Calculated properties

PBEsol+DMFT gives Li2MoNaO4 (space group P-42c) a theoretical VBM–CBM gap of 0.42 eV. HSEsol predicts that In5ZnZr4 (space group P4/mmm) (fixed MgZr4In5 cell) has a theoretical VBM–CBM gap of 0.00 eV. DFT (LDA) predicts that C6H8N2O2 (space group P21/c) (at 1 GPa) has a theoretical minimum direct band gap of 2.311 eV. rev-vdW-DF2 predicts that SrZn2Sb2 (space group P-3m1) has a density of states within about 0.2 eV of the Fermi energy of 0.045 states/eV per atom. DFT-PBEsol gives Co2NiPt (space group Amm2) (remark: doubtful: the average over energy may be far from the value at the Fermi level itself, and can even change the other way) a density of states within about 0.2 eV of the Fermi energy of 0.977 states/eV per atom and a spin polarisation near the Fermi level of -67.57 %. r²SCAN+D3(BJ)-ATM gives C6H6N4O2 (space group P-1) (at 4 GPa) an electron band mass of 2.16 m₀. DFT-HSE06 gives O3-NaO2Sc (space group R-3m) (+6.75% shear, axes [0001] and [1-100]) a theoretical minimum direct band gap of 6.553 eV, an energy difference ΔE with respect to the unstrained lattice of 9.069 meV atom⁻¹ and a τ of 3.783 GPa. r²SCAN+D3(BJ) gives CdGeNSr2 (space group P21/m) (under biaxial strain of -3% in the (001) plane, other dimensions fixed) a density of states within about 0.2 eV of the Fermi energy of 0.409 states/eV per atom and a mean in-plane stress (negative in compression) of -4.398 GPa.